| Crystal | Symmetry | Functional | Formation enthalpy [eV per atom] |
|---|---|---|---|
| CaBi4Si3O13 | P63 | r²SCAN | -2.29 |